Calculated properties

When La₂MgPt₃Ge₄ (P-4m2) is calculated with r²SCAN, the computed band gap is 0.00 eV.